Hf5N6Sn (C2/m), (010) plane strained biaxially by +1.2%; DFT-PBEsol; atomic volume 12.2 Å³/atom
Au2Al (P63/mmc); DFT-PBEsol; density 14.31 g/cc; average nearest-neighbor distance ⟨dNN⟩ 2.660 Å; unit-cell parameter a 4.496 Å; unit-cell edge length c 5.581 Å; average Al-site bond length (11 nearest neighbors) 2.823 Å
YAl4BN6 (P3m1), at 12 GPa; DFT-PBE (remark: doubtful); effective mass of electrons 1.73 m0
F4LiV (I41md); revPBE; maximum site-projected spin moment 1.838 Bohr magnetons
S3Se3Sn2Zr (P3m1); rev-vdW-DF2; enthalpy of formation -0.80 eV atom⁻¹
O5SnW (Cm), external pressure of 10 GPa; DFT-PBEsol; atomic volume 11.9 Å³/atom
Ni4HgGe (P-6m2); DFT-PBEsol; density 11.18 g/cc; average nearest-neighbor distance ⟨dNN⟩ 2.411 Å; unit-cell parameter a 4.146 Å; unit-cell edge length c 5.069 Å; average Hg-site bond length (11 nearest neighbors) 2.602 Å
hexagonal WO3 (P6/mmm), at 6 GPa; DFT (LDA); hole effective mass mh* harmonically averaged over directions 1.825 m0
MoSe4Zr (P2/m); rVV10; total magnetic moment per atom 0.10 μB/atom
Br2MnN2V (P-6m2), (0001) plane strained biaxially by +1.5%; rev-vdW-DF2; total magnetic moment per atom 0.88 μB/atom
LiS2Sc (R-3m); DFT-PBE; atomic volume 18.1 Å³/atom
CdSeTeZn (R3m); DFT-PBE; atomic volume 29.4 Å³/atom
YVCoAu (Amm2), at 5 GPa; DFT-PBEsol; atomic volume 17.4 Å³/atom
Sc2O3 (scandium sesquioxide) (R3m), -1.2% axial strain in the [11-20] direction; DFT-PBEsol (remark: doubtful); effective mass of electrons 0.86 m0
TiSe2 (titanium(IV) selenide), two-dimensional (2D) nanosheet; DFT-r2SCAN (remark: doubtful); workfunction 5.42 eV
YNbSi4 (I4/mmm); DFT-PBEsol; density 4.448 g/cc; average nearest-neighbor distance ⟨dNN⟩ 2.632 Å; unit-cell parameter a 5.131 Å; unit-cell edge length c 8.342 Å; average Y-site bond length (8 nearest neighbors) 2.764 Å